{"compound": "BaMg8Al4", "space_group": "#139", "method": "DFT-r2SCAN", "net magnetization [μB per atom]": 0.0}
{"compound": "Ge3TeSe2", "space_group": "#36", "method": "r2SCAN+rVV10", "net magnetization [μB per atom]": 0.0}
{"compound": "Hf6C2N3", "space_group": "#162", "method": "DFT-PBEsol", "net magnetization [μB per atom]": 0.0}
{"compound": "CdIn2GeN4", "space_group": "I-42m", "method": "r2SCANh", "net magnetization [μB per atom]": 0.0}
{"compound": "MnGaF5", "space_group": "#15", "method": "DFT-r2SCAN", "net magnetization [μB per atom]": 0.0}
{"compound": "orthorhombic dicalcium germanide", "method": "DFT-r2SCAN", "net magnetization [μB per atom]": 0.0}
{"compound": "TiV2O7", "space_group": "Pa-3", "method": "DFT-HSE06", "net magnetization [μB per atom]": 0.0}
{"compound": "V4SiSe4S4", "space_group": "#119", "method": "r2SCAN+rVV10", "remark": "the magnetic order is undecided", "net magnetization [μB per atom]": 0.6}
{"compound": "ordered Mg1.875Cd0.125GaPN4", "space_group": "#1", "method": "r2SCANh", "net magnetization [μB per atom]": 0.0}
{"compound": "Sc3Se2S2", "space_group": "#12", "method": "DFT-PBEsol", "net magnetization [μB per atom]": 0.0}
{"compound": "LaZr4S8", "space_group": "#166", "method": "DFT-r2SCAN", "net magnetization [μB per atom]": 0.0}
{"compound": "Mg18Hg17MnS36", "space_group": "C2", "method": "r2SCANh", "remark": "the magnetic order is undecided", "net magnetization [μB per atom]": 0.1}
{"compound": "CuGePS", "space_group": "#31", "method": "DFT-r2SCAN", "net magnetization [μB per atom]": 0.0}
{"compound": "Ba3Ca4Au4", "space_group": "#71", "method": "r2SCAN+rVV10", "net magnetization [μB per atom]": 0.0}
{"compound": "ErCoGa", "space_group": "#62", "method": "r2SCAN+rVV10", "remark": "4f moments left out", "net magnetization [μB per atom]": 0.0}
{"compound": "Cu2MgSiTe4", "space_group": "#121", "method": "r2SCAN+rVV10", "net magnetization [μB per atom]": 0.0}
{"compound": "Cu2ZnGeTe3S", "space_group": "Cm", "method": "DFT-HSE06", "net magnetization [μB per atom]": 0.0}
{"compound": "CrIn15Sb8P8", "space_group": "#5", "method": "r2SCAN+rVV10", "remark": "the magnetic order is undecided", "net magnetization [μB per atom]": 0.1}
{"compound": "YTaSi2", "space_group": "#166", "method": "DFT-r2SCAN", "net magnetization [μB per atom]": 0.0}
{"compound": "BaRuP", "space_group": "#129", "method": "DFT-r2SCAN", "net magnetization [μB per atom]": 0.0}
{"compound": "Sc2PdAl", "space_group": "#225", "method": "DFT-r2SCAN", "net magnetization [μB per atom]": 0.0}
{"compound": "GaSiSb", "space_group": "#164", "method": "r2SCAN+rVV10", "net magnetization [μB per atom]": 0.0}
{"compound": "EuCd", "space_group": "#221", "method": "DFT-r2SCAN", "net magnetization [μB per atom]": 0.0}
{"compound": "infinite-layer SrCuO2", "space_group": "#123", "method": "r2SCAN+U", "net magnetization [μB per atom]": 0.0}
{"compound": "Pd4Au3Al", "space_group": "#12", "method": "DFT-r2SCAN", "net magnetization [μB per atom]": 0.0}
{"compound": "Rb4BiSc(IO3)10", "space_group": "#5", "method": "DFT-r2SCAN", "net magnetization [μB per atom]": 0.0}
{"compound": "LaMg4Pd2", "space_group": "P42/mnm", "method": "DFT-r2SCAN", "net magnetization [μB per atom]": 0.0}
{"compound": "Y3Cu4ScW8O32", "space_group": "C2", "method": "DFT-HSE06", "net magnetization [μB per atom]": 0.0}
{"compound": "Ba24Bi15O60(PO4)", "space_group": "#160", "method": "DFT-r2SCAN", "net magnetization [μB per atom]": 0.0}
{"compound": "LaZr5N4", "space_group": "#12", "method": "DFT-r2SCAN", "net magnetization [μB per atom]": 0.0}
{"compound": "TiNbSbO6", "space_group": "#9", "method": "DFT-HSE06", "net magnetization [μB per atom]": 0.0}
{"compound": "SrLaInO4", "space_group": "Pca21", "method": "DFT-r2SCAN", "net magnetization [μB per atom]": 0.0}